Calculated properties

[r2SCAN+rVV10] polar orthorhombic (Pca21) HfO2 with Gd on 6.25% of the cation sites and compensating vacancies on 1.56% of the O sites, (001) film at -3% biaxial strain, one quasi-random Hf30Gd2O63 cell, uniform polarization reversal with oxygen crossing the cation planes, through Pbcm: average anion displacement relative to the cations = 0.688 Å, average dynamical charge per anion along the switching path = -1.96 e
[r2SCAN+rVV10] N-substituted o-Hf0.5Zr0.5O2 (Pca2₁, polar) with N on 3.12% of anion sites and compensating vacancies on 1.56% of O sites, (111) film at -2% biaxial strain, one quasi-random Hf16Zr16O61N2 cell, uniform polarization reversal through the tetragonal structure (remark: the tetragonal structure is distorted): average anion displacement relative to the cations = 0.546 Å, average dynamical charge per anion along the switching path = -1.98 e